Q: What does DFT-r2SCAN give for the (105) surface plane of LaNb2Ge2 (I4/mmm, tetragonal)?
A: The surface energy per unit area is 1.64 J/m^2.

Q: What does DFT-r2SCAN give for the (011) surface plane of ZrNb2Tc (Immm, orthorhombic)?
A: The surface energy per unit area is 2.48 J/m^2.

Task: estimate the DFT-r2SCAN result for the (11-1) surface of Mg8Hg3BeS12 (P1).
Answer: surface energy per unit area 0.53 J/m^2

Task: estimate the DFT-r2SCAN result for the (100) surface plane of SrNdCrO4 (I4mm, tetragonal).
Answer: surface energy per unit area 1.36 J/m^2

Q: What does DFT-r2SCAN give for the (123) surface plane of Ca3Cu3Ga8 (Immm, orthorhombic)?
A: The surface energy per unit area is 0.98 J/m^2.

Task: estimate the DFT-r2SCAN result for the (11-2) surface plane of Na4CuO3 (Cc, monoclinic) (remark: may be polar).
Answer: surface energy per unit area 0.61 J/m^2

Task: estimate the r²SCAN+rVV10 result for the (111) surface plane of potassium metaantimonate (Fd-3m, cubic) (remark: may be polar).
Answer: surface energy per unit area 1.45 J/m^2

Task: estimate the DFT-r2SCAN result for the (10-12) surface plane of Hf3NbMn8 (P3m1, trigonal).
Answer: surface energy per unit area 2.36 J/m^2